crystal, space group, functional, result
triclinic K2Mn(SO4)2·2H2O, "P-1, triclinic", r2SCAN+U, elastic constant (C11) 60.2 GPa; elastic constant (C12) 19.5 GPa; elastic constant (C13) 39.2 GPa; elastic constant (C22) 58.8 GPa; elastic constant (C23) 17.2 GPa; elastic constant (C33) 82.1 GPa
triclinic CuNi2Ti3(PO4)6, "P1, triclinic", r2SCAN+U shifted to the HSE06 gap, refractive index at 589 nm (at 57° from c) 1.78; refractive index at 589 nm (at 62° from b) 1.79; refractive index at 589 nm (at 25° from a) 1.81
monoclinic CsSe2IO8, "C2/m, monoclinic", r2SCAN shifted to the HSE06 gap, refractive index at 589 nm (at 28° from c) 1.71; refractive index at 589 nm (along b) 2.00; refractive index at 589 nm (at 55° from a) 2.03
rhombohedral Sc4CoNi2Pt, "R-3m, rhombohedral", r²SCAN, formation energy -0.65 eV/atom
Cu2V2O7, C2/c, r2SCAN+U, quadrupole coupling size (V) 6.33 MHz; highest NQR line (V) 1.28 MHz
CaPdAs, Pnma, r²SCAN, colour CIELAB (L*) 56; colour CIELAB (a*) -3; colour CIELAB (b*) -16; colour CIELAB (C*) 16
trigonal TlCaAsI6, "P312, trigonal", r2SCAN+rVV10, energy above hull 53 meV/atom; cohesive energy 2.63 eV/atom; density 4.80 g/cm³; formation energy with spin-orbit coupling -0.787 eV/atom
triclinic SrYMnS4, "P-1, triclinic", r²SCAN, elastic constant (C24) -8.2 GPa; elastic constant (C25) 8.4 GPa; elastic constant (C26) 1.9 GPa; elastic constant (C34) -5.8 GPa; elastic constant (C35) 4.3 GPa; elastic constant (C36) -2.6 GPa
tetragonal Sc2MgTiC, "P4/mmm, tetragonal", r²SCAN, permittivity at 633 nm (ε1) 6.3; permittivity at 633 nm (ε2) 17
trigonal Nb3TeI7, "P3m1, trigonal", HSE06, theoretical band gap 1.17 eV
orthorhombic LiHg2I, "Cmcm, orthorhombic", r2SCAN+rVV10, interband ε2 (3 eV) 5.1; interband ε2 (5 eV) 4.7
triclinic C21H16NOP, "P-1, triclinic", r2SCAN with spin–orbit coupling, valence spin splitting 0.00 meV; valence spin splitting coefficient α 0.00 eV Å; conduction spin splitting 0.00 meV; conduction spin splitting coefficient α 0.00 eV Å
orthorhombic Ba3GeCl2, "Immm, orthorhombic", r2SCAN+rVV10, field gradient Vzz (Ge) -3.63 ×10²¹ V/m²; field gradient's asymmetry (Ge) 0.64; quadrupole coupling size (Ge) 17.2 MHz; highest NQR line (Ge) 2.77 MHz; field gradient Vzz (Cl) 0.92 ×10²¹ V/m²; field gradient's asymmetry (Cl) 0.52
tetragonal Tl2Ba2PbCu2O8, "I4/mmm, tetragonal", r²SCAN, nearest neighbours (Cu–O) 1.94 Å; nearest neighbours (Tl–O) 1.99 Å; nearest neighbours (Pb–O) 2.66 Å; nearest neighbours (Ba–O) 2.70 Å
orthorhombic TlCrO4, "Pnma, orthorhombic", r²SCAN, "electrons per atom (filled shells, Tl 6s) 1.3; band centre from the valence band top (filled shells, Tl 6s) -2.62 eV; electrons per atom (filled shells, Tl 6p) 0.5; band centre from the valence band top (filled shells, Tl 6p) -3.23 eV; electrons per atom (filled shells, Cr 3d) 3.9; band centre from the valence band top (filled shells, Cr 3d) -3.56 eV"
orthorhombic Sr3(Se2O5)(SeO3)Cl2, "Pnma, orthorhombic", r²SCAN, mean Bader charge (Sr) 1.69 e; mean Bader charge (Se) 2.05 e; mean Bader charge (Cl) -0.81 e; mean Bader charge (O) -1.20 e
C8H7BrO, Cc, r2SCAN+rVV10, energy above hull 197 meV/atom; cohesive energy 4.97 eV/atom; density 1.85 g/cm³
monoclinic L-histidine (C6H9N3O2), -, HSE06, theoretical least direct gap 5.67 eV; theoretical band gap with spin-orbit coupling 5.62 eV
CaGdON, P4/mmm, r2SCAN shifted to the HSE06 gap, theoretical onset above band gap 0.00 eV; onset of direct absorption at 10 per μm 2.41 eV; direct absorption at 589 nm 8.3 per μm; efficiency of an ideal solar cell 0.5 μm thick by direct absorption 25.9 %
ZrMnP, Pnma, r²SCAN, elastic constant (C11) 298 GPa; elastic constant (C12) 123 GPa; elastic constant (C13) 72.2 GPa; elastic constant (C22) 283 GPa; elastic constant (C23) 94.6 GPa; elastic constant (C33) 277 GPa
orthorhombic PbBi2Fe2TiO9, "Cmm2, orthorhombic", r2SCAN+U, magnetic moment 0.00 μB/atom
tetragonal Hf2CoCu, "P4/mmm, tetragonal", r²SCAN, formation energy -0.25 eV/atom
tetragonal Sr2Pd4In3Ga, "P-4m2, tetragonal", r²SCAN, volume 22.7 Å³/atom
monoclinic KCeBr4, "C2/m, monoclinic", r2SCAN+rVV10 shifted to the HSE06 gap, onset of direct absorption at 1 per μm 5.99 eV; theoretical onset above band gap 1.74 eV; onset of direct absorption at 10 per μm 7.16 eV; direct absorption at 589 nm 0.00 per μm; efficiency of an ideal solar cell 0.5 μm thick by direct absorption 0.0 %